DFT results

IrTa4 in I4/m by r²SCAN → shear modulus 84 GPa, Young's modulus 225 GPa
Al2S2Se in Cc by r²SCAN+rVV10 → shear modulus 26 GPa, Young's modulus 63 GPa
N16Pa15Pr in Im-3m by PBEsol → shear modulus 97 GPa, Young's modulus 256 GPa
Ba3O9SrTa2 in P-3m1 by r²SCAN → shear modulus 60 GPa, Young's modulus 152 GPa
L12 MnPt3 by r²SCAN → shear modulus 94 GPa, Young's modulus 247 GPa
NbNi6Zr in Pmm2 by r²SCAN → shear modulus 77 GPa, Young's modulus 205 GPa
Ca4Li2O13Si4 in P-1 by r²SCAN → shear modulus 50 GPa, Young's modulus 125 GPa
AsCaP2 in P-1 by r²SCAN → shear modulus 33 GPa, Young's modulus 82 GPa
Zn2InGaO5 in P63/mmc by r²SCAN → shear modulus 57 GPa, Young's modulus 154 GPa
Sb2Sc3Te in Immm by r²SCAN → shear modulus 43 GPa, Young's modulus 106 GPa
C2ScTa in R-3m by r²SCAN+rVV10 → shear modulus 191 GPa, Young's modulus 456 GPa
In7Ir2Y in I4/mmm by r²SCAN+rVV10 → shear modulus 41 GPa, Young's modulus 106 GPa
La2Pt7In12 in P-6 by r²SCAN+rVV10 → shear modulus 22 GPa, Young's modulus 61 GPa
HP-LaPtSn by r²SCAN+rVV10 → shear modulus 50 GPa, Young's modulus 128 GPa
MnOs in Pmma by r²SCAN → shear modulus 115 GPa, Young's modulus 291 GPa
BCoNi in Fmmm by r²SCAN → shear modulus 124 GPa, Young's modulus 323 GPa
GeSiTi in Fdd2 by r²SCAN → shear modulus 107 GPa, Young's modulus 254 GPa
YZr4N5 in I4/m by r²SCAN → shear modulus 158 GPa, Young's modulus 390 GPa
LaPd2Te2 in Pnma by r²SCAN+rVV10 → shear modulus 23 GPa, Young's modulus 63 GPa
Ba6Ga4La2O15 in Cc by r²SCAN → shear modulus 41 GPa, Young's modulus 107 GPa
Ga2O5Sr2 in Pbca by r²SCAN → shear modulus 45 GPa, Young's modulus 113 GPa
In3AsTeSe2 in Cm by r²SCAN+rVV10 → shear modulus 17 GPa, Young's modulus 43 GPa
Al11Ti4Zn in P4mm by r²SCAN → shear modulus 91 GPa, Young's modulus 217 GPa
As2BaPt in Cmcm by r²SCAN → shear modulus 29 GPa, Young's modulus 74 GPa